DFT results

At the r²SCAN+D3(BJ) level, Hf₃S₅Te (space group P31m, trigonal) shows an elastic constant C13 of 6.44 GPa, an elastic constant C33 of 29.32 GPa, an elastic constant C44 of 8.19 GPa and a Poisson's ratio (Hill average) of 0.214. According to PBEsol, Fr4HgP2 (space group R-3m) has an elastic constant C13 of 7.15 GPa, an elastic constant C33 of 31.67 GPa, an elastic constant C44 of 5.01 GPa, a Poisson's ratio (Hill average) of 0.303, a longitudinal speed of sound in a polycrystal of 1.930 km/s and a transverse speed of sound in a polycrystal of 1.026 km/s. According to r²SCAN, Ni₈Cd (space group I4/mmm, tetragonal) has an elastic constant C13 of 153.0 GPa, an elastic constant C33 of 259.6 GPa, an elastic constant C44 of 115.2 GPa, a largest spin moment on one atom of 0.732 μB, a Poisson's ratio (Hill average) of 0.308 and a longitudinal speed of sound in a polycrystal of 5.609 km/s. At the r²SCAN level, MnRhP (space group P6̄2m, hexagonal) shows an elastic constant C13 of 110.5 GPa, an elastic constant C33 of 230.6 GPa, an elastic constant C44 of 83.07 GPa, a largest spin moment on one atom of 3.634 μB, a Poisson's ratio (Hill average) of 0.301 and a longitudinal speed of sound in a polycrystal of 5.841 km/s. According to HSE06, TiPd₂In (space group P4/mmm, tetragonal) has an elastic constant C13 of 109.8 GPa, an elastic constant C33 of 174.9 GPa, an elastic constant C44 of 51.09 GPa and a Poisson's ratio (Hill average) of 0.343. At the PBEsol level, ScInAl₂N₄ (space group P3m1, trigonal) shows an elastic constant C13 of 112.5 GPa, an elastic constant C33 of 271.4 GPa, an elastic constant C44 of 61.07 GPa, a Poisson's ratio (Hill average) of 0.314, a longitudinal speed of sound in a polycrystal of 7.628 km/s and a transverse speed of sound in a polycrystal of 3.975 km/s. At the PBEsol level, Ag₂ZnSiTe₄ (space group I4̄, tetragonal) shows an elastic constant C13 of 44.21 GPa, an elastic constant C33 of 63.62 GPa, an elastic constant C44 of 24.88 GPa, a Poisson's ratio (Hill average) of 0.341, a longitudinal speed of sound in a polycrystal of 3.590 km/s and a transverse speed of sound in a polycrystal of 1.763 km/s. According to optB88-vdW, 1T-TaS₂ has an elastic constant C13 of 15.39 GPa, an elastic constant C33 of 56.32 GPa, an elastic constant C44 of 16.76 GPa and a Poisson's ratio (Hill average) of 0.226.